PdNi2 in P-3m1, -1% uniaxial strain along [0001] by DFT (PBEsol) → calculated electronic band gap 0.00 eV
TlGaBi2 in P4/mmm, +0.8% uniaxial strain along [100] by DFT (PBEsol) → density of electronic states g(E) within roughly 0.2 eV on either side of the Fermi level 0.455 states/eV per atom, E_strained − E_unstrained -0.149 meV/atom, axial stress under uniaxial loading (tensile positive) -0.146 GPa
GaBNSb in P3m1 by r2SCAN meta-GGA → density of electronic states g(E) within roughly 0.2 eV on either side of the Fermi level 0.303 states/eV per atom
AuBrIK in R3m, no. 160, under 1.5 GPa by DFT (PBEsol) → volume 29.4 Å³/atom
ordered Sc0.5Al0.5N in P4/mmm, no. 123, uniaxially strained by +2% along [100], zero transverse strain by PET-OMat-S (machine-learned potential) → E_strained − E_unstrained 5.468 meV/atom, axial stress under uniaxial loading (tensile positive) 8.543 GPa
MnPtSb in P42/mmc by r2SCAN meta-GGA → cell parameter a 4.319 angstrom, unit-cell edge length c 6.602 angstrom, density 10.03 g/cm^3, average nearest-neighbour interatomic distance 2.718 angstrom [experiment: MnPtSb (C1b, F-43m): density 10.38 g/cm³ (slowly cooled from 850 C, ordered)]
hafnium diselenide (HfSe2) in Pca21, no. 29 by HSE06 hybrid DFT → calculated electronic band gap 1.47 eV [experiment: HfSe2 (P-3m1): band gap 1.13 eV (n-type)]
Mo2Se8TaW in Pmm2, no. 25, +2.4% (010) biaxial strain by PBE+D3(BJ) → E_strained − E_unstrained 14.85 meV/atom, average of the two in-plane principal stresses (tension taken as positive) 4.798 GPa